Fe2W (Fd-3m, No. 227); r2SCAN; color coordinate L* 81; CIE a* -1; yellowness (b*) 1; chroma in the CIE L*a*b* colour space 2
Pd2Ba3As4 (C2/m, No. 12); r2SCAN+rVV10; color coordinate L* 70; CIE a* 1; yellowness (b*) 2; chroma in the CIE L*a*b* colour space 2
Sr2MnPtO6 (I4/m); r2SCAN+U; color coordinate L* 54; CIE a* 5; yellowness (b*) 4; chroma in the CIE L*a*b* colour space 6
Al2RuCo (P4/mmm, No. 123); r2SCAN; color coordinate L* 74; CIE a* 1; yellowness (b*) 7; chroma in the CIE L*a*b* colour space 7